{"compound": "baddeleyite-type HfO₂", "system": "Sr-S pair (Sr_Hf–S_O), charge +1, spin 1/2, on the O site with 3 Hf at a mean 2.08 Å, about C1 symmetry, nucleus: O with 4 Hf at 2.12 to 2.28 Å, 2.8 Å from the atom with the most spin", "method": "PBEsol on HSE06 geometries", "remark": "this charge is never the stable one", "¹⁷O isotropic hyperfine coupling constant [MHz]": -4.15, "A_dip(¹⁷O) (A∥ = A_iso + 2A_dip) [MHz]": -2.39, "CQ(¹⁷O) [MHz]": -0.95, "net unpaired spin inside the atomic Voronoi polyhedron [electrons]": 0.016}